Simulation summary

KBaTa2O6 in Fm-3m by r2SCAN+rVV10 -> ΔE$_f$ -3.13 eV atom⁻¹
Cu$_3$CrTe$_4$ in P$\bar{4}$3m, #215 by DFT (r2SCAN) -> ΔE$_f$ -0.16 eV atom⁻¹
CuZn$_2$GaTe$_4$ in I$\bar{4}$2m, #121 by DFT (r2SCAN) -> ΔE$_f$ -0.45 eV atom⁻¹
Ag$_3$O in P$\bar{3}$1m, #162 by DFT (r2SCAN) -> ΔE$_f$ -0.13 eV atom⁻¹
Hf$_2$GaN in P6$_3$/mmc, #194 by DFT (r2SCAN) -> ΔE$_f$ -1.22 eV atom⁻¹
CrB-type SrGe in Cmcm by r2SCAN+rVV10 -> ΔE$_f$ -0.74 eV atom⁻¹
Lu$_2$CBi in P6$_3$/mmc, #194 by DFT (r2SCAN) -> ΔE$_f$ -0.75 eV atom⁻¹
Li$_3$CrV$_2$O$_6$ in C2/m, #12 by r2SCAN+U+rVV10 -> ΔE$_f$ -2.46 eV atom⁻¹
WSi in P4/nmm by DFT (r2SCAN) -> ΔE$_f$ -0.23 eV atom⁻¹
La$_2$AuSb$_4$ in P$\bar{4}$m2, #115 by r2SCAN+rVV10 -> ΔE$_f$ -0.94 eV atom⁻¹
ordered Mn$_2$Ga$_{0.5}$Al$_{0.5}$ in C2/m, #12, spin-paired calculation by DFT (r2SCAN) -> ΔE$_f$ 0.27 eV atom⁻¹
ZnInGaS4 in I-4 by r2SCAN+rVV10 -> ΔE$_f$ -0.85 eV atom⁻¹
palladium sulfite (PdSO$_3$) in C2/m, #12 by r2SCAN+rVV10 -> ΔE$_f$ -0.85 eV atom⁻¹
RbInH$_2$ in Cmcm, #63 by r2SCAN+rVV10 -> ΔE$_f$ -0.24 eV atom⁻¹
Pd$_2$Cu$_5$ in Cmmm, #65 by r2SCAN+rVV10 -> ΔE$_f$ -0.10 eV atom⁻¹
Ti$_3$SiN in Cmcm, #63 by revTPSS -> ΔE$_f$ -1.29 eV atom⁻¹
Y$_6$Pt$_2$Al in Immm, #71 by DFT (r2SCAN) -> ΔE$_f$ -0.76 eV atom⁻¹
Sc$_2$SnO$_5$ in C2/c, #15 by DFT (r2SCAN) -> ΔE$_f$ -2.92 eV atom⁻¹
ZnInAlSe$_4$ in I$\bar{4}$, #82 by r2SCAN+rVV10 -> ΔE$_f$ -0.86 eV atom⁻¹
calcium metavanadate (CaV$_2$O$_6$) in C2/m, #12 by DFT (r2SCAN) -> ΔE$_f$ -2.83 eV atom⁻¹ [experiment: formation enthalpy -2330 kJ/mol (298 K)]
La$_2$ZrO$_5$ in Pnma, #62 by DFT (r2SCAN) -> ΔE$_f$ -3.74 eV atom⁻¹
Nd8MnCr7O24 in P-1 by r2SCAN+U -> ΔE$_f$ -3.12 eV atom⁻¹
Ag$_4$SnP$_{10}$ in R3m, #160 by DFT (r2SCAN) -> ΔE$_f$ -0.07 eV atom⁻¹
Te$_3$Se in C2/m, #12 by r2SCAN+rVV10 -> ΔE$_f$ 0.08 eV atom⁻¹
Cs$_3$In$_2$I$_7$ in I4/mmm, #139 by r2SCAN+rVV10 -> ΔE$_f$ -1.19 eV atom⁻¹
Li2SbF5 in Cm by DFT (r2SCAN) -> ΔE$_f$ -2.81 eV atom⁻¹
iridarsenite (iridium diarsenide) in P2$_1$/c, #14 by r2SCAN+rVV10 -> ΔE$_f$ -0.57 eV atom⁻¹
BaN2 in C2/c by r2SCAN+rVV10 -> ΔE$_f$ -0.76 eV atom⁻¹ [experiment: formation enthalpy -41 kcal/mol (298 K)]
Sr$_3$AlGe$_2$ in C2/m, #12 by DFT (r2SCAN) -> ΔE$_f$ -0.54 eV atom⁻¹
rock-salt yttrium monosulfide in Fm$\bar{3}$m, #225 by r2SCAN+rVV10 -> ΔE$_f$ -2.30 eV atom⁻¹
AgCuHgSiSe4 in Pc by r2SCAN+rVV10 -> ΔE$_f$ -0.32 eV atom⁻¹
Bi$_2$Mn$_{13}$Al$_4$Si$_2$O$_{28}$ in C2/m, #12 by r2SCAN+U -> ΔE$_f$ -2.33 eV atom⁻¹